r2SCAN+rVV10 gives the (1 0 1) surface plane of rubidium copper telluride (RbCuTe2) [#129] a work function Φ of 4.57 eV.